DFT results

compound & system & functional & remark & E_B(Zn 2p) − ⟨E_B(Zn 2p, defect-free film)⟩ [eV] \\
\hline
amorphous In-Zn oxide (In:Zn = 2:1) & Zn atom (neighbours O at 1.91, 1.92, 1.93 and 2.16 Å; nearest metal Zn at 2.71 Å; 2.91 Å from the defect) at an O vacancy (charge +2; the missing O was bonded to 3 In and 1 Zn; nearest metals In at 2.3 Å, In at 2.5 Å, In at 2.6 Å, In at 2.8 Å and Zn at 2.9 Å) & r2SCAN ΔSCF & not checked against measurements; a learned potential made the glass; includes a lasting rearrangement of the glass; without the cell's charged background, about 0.2 eV higher per unit of positive charge & 0.10 \\
gallium zinc oxide (amorphous, 1 Ga per 5 Zn) & Zn atom (neighbours O at 1.97, 1.98 and 2.00 Å; H at 1.68 Å; nearest metal Ga at 3.12 Å; 1.68 Å from the defect) at an O vacancy holding one H (charge +1; as H on metal; the missing O was bonded to 1 Ga and 3 Zn; nearest metals Zn at 1.7 Å, Zn at 2.1 Å, Zn at 2.2 Å, Ga at 3.0 Å and Zn at 3.4 Å) & r2SCAN ΔSCF & not checked against measurements; a learned potential made the glass; without the cell's charged background, about 0.2 eV higher per unit of positive charge & 0.24 \\
amorphous 2:1:3 indium-gallium-zinc oxide & Zn atom (neighbours O at 1.92, 2.09 and 2.13 Å; H at 1.54 Å; nearest metal Zn at 3.04 Å; 1.54 Å from the defect) at an O vacancy with one H 3.6 Å away (charge -1; as H on metal; the missing O was bonded to 1 In, 2 Ga and 1 Zn; the metals nearest to the vacant site are Ga at 1.3 Å, In at 1.7 Å, Zn at 2.7 Å, Ga at 3.1 Å and Zn at 3.3 Å) & HSE06 ΔSCF on r2SCAN geometries & not checked against measurements; a learned potential made the glass; metals trap two of the electrons, and in HSE06 such forms are almost never as stable as charge +1; without the cell's charged background, about 0.2 eV higher per unit of positive charge & -0.14 \\
amorphous 1:1:2 indium-gallium-zinc oxide & Zn atom (neighbours O at 1.94, 1.94 and 2.03 Å; H at 1.76 Å; nearest metal In at 3.08 Å; 1.76 Å from the defect) at an O vacancy holding two H (charge +2; as one H on metal and a hydroxyl; the missing O was bonded to 2 In and 2 Zn; nearest metals Zn at 1.9 Å, In at 2.2 Å, In at 2.5 Å, Zn at 2.6 Å and Ga at 3.3 Å) & LAK ΔSCF on r2SCAN geometries & not checked against measurements; a learned potential made the glass; without the cell's charged background, about 0.2 eV higher per unit of positive charge & 0.36 \\